First-principles data

When Ag2Au7Ga2 in Immm is calculated with r2SCAN meta-GGA, the states at Fermi level with spin-orbit coupling is 0.26 per eV per atom. We ran r2SCAN meta-GGA on the 121Sb Mössbauer spectrum of Pt2Sc5Sb in I4/mcm and found that its isomer shift against InSb (Sb) is 1.76 mm/s, its quadrupole coupling (Sb) is -0.74 mm/s, its field gradient Vzz (Sb) is 1.69 ×10²¹ V/m² and its field gradient's asymmetry (Sb) is 0.00. We ran r2SCAN meta-GGA on Pt3PdCr in C2/m and found that its states at the Fermi level is 0.90 per eV per atom. We ran r²SCAN + SOC on TiBi2O5 in Cmc2_1 and found that its valence spin splitting is 1 meV, its conduction spin splitting is 70 meV and its conduction spin splitting coefficient α is 0.53 eV Å. We ran r²SCAN+U on Ba2NdUO6 in C2/m and found that its volume is 17.3 Å³ per atom. We ran r²SCAN+rVV10 on Sr5In2As6 in Pbam and found that its band centre from the valence band top (filled shells, As 4p) is -2.03 eV. When Ni14FeAs in P4/mmm is calculated with r2SCAN meta-GGA, the states at the Fermi level per eV per atom of its element (Fe 3d) is 0.41, the states at the Fermi level per eV per atom of its element (Ni 3d) is 1.22, the states at the Fermi level per eV per atom of its element (As 4s) is 0.074 and the states at the Fermi level per eV per atom of its element (As 4p) is 0.26. When SrPbU2O8 in R-3m is calculated with r²SCAN shifted to the HSE06 gap, the refractive index at 589 nm (across c) is 2.54 and the refractive index at 589 nm (along c) is 2.49. We ran r2SCAN meta-GGA on Ge3As4 in P-43m and found that its field gradient Vzz (Ge) is -0.139 ×10²¹ V/m², its field gradient's asymmetry (Ge) is 0.00, its quadrupole coupling size (Ge) is 0.657 MHz, its highest NQR line (Ge) is 0.109 MHz, its field gradient Vzz (As) is -9.15 ×10²¹ V/m² and its field gradient's asymmetry (As) is 0.00. When C10H11MnO3 in P2_1/m is calculated with HSE06 hybrid DFT, the calculated least direct gap is 5.00 eV and the calculated band gap with spin-orbit coupling is 5.00 eV. When half-Heusler NbCoSb in F-43m is calculated with r2SCAN meta-GGA, the magnetisation is 0.22 T and the spin polarisation at Fermi level is 92 %. We ran r²SCAN+rVV10 on C2H2Cu3I2N3 in P2/c and found that its nearest neighbours (C–H) is 1.08 Å, its nearest neighbours (C–N) is 1.32 Å, its nearest neighbours (Cu–N) is 1.84 Å, its nearest neighbours (Cu–Cu) is 2.57 Å and its nearest neighbours (Cu–I) is 2.59 Å.